Computed values

F₅Li₂MoN (P1) | DFT-r2SCAN | volume: 12.8 Å³ per atom
MnWN2 (P63/mmc) | DFT-r2SCAN | net moment: 0.00 μB per atom
K2NiO3 (C2/c) | r²SCAN+U | net moment: 0.00 μB per atom
NaRu2P2 (I4/mmm) | r²SCAN+rVV10 | calculated band gap: 0.00 eV
BeBrF (P21/c) | r²SCAN+rVV10 | density: 2.93 g/cm³ | energy above competing phases: 22 meV/atom | cohesive energy: 4.39 eV/atom
CLiNaO₃ (P6̄) | DFT-HSE06 | calculated band gap: 6.62 eV
Be₂F₆NaRb (P2₁) | TASK | calculated band gap: 10.69 eV
Li4ZrS4 (C2/m) | DFT-r2SCAN | density: 2.37 g/cm³ | energy above competing phases: 39 meV/atom | cohesive energy: 4.27 eV/atom
H₃NaSi (P6₃mc) | DFT-r2SCAN | volume: 17.8 Å³ per atom
Br₂F₅Fe₂Rb (I4/mmm) | r²SCAN+rVV10 | net moment: 0.00 μB per atom
Rh₂SnW₇ (P4/mmm) | DFT-PBE | volume: 16.4 Å³ per atom
AgAu₂Bi₂Na₃ (C2/m) | r²SCAN+rVV10 | calculated band gap: 0.00 eV